Computed values

Formula  System  Functional  Remark  Lattice thermal conductivity at 300 K (1e21 defects/cm³) [W/(m K)]
4H-silicon carbide  H substituting for C, 4H, H_C(k), q = +1, H relaxed off-site, electron–phonon scattering not included, isotropic average  r2SCAN + T-matrix and Boltzmann transport  this method missed its lab check on dopants that give free carriers; the defect's scattering is probably a little low; rough, as it's largely extrapolated to long waves  40.1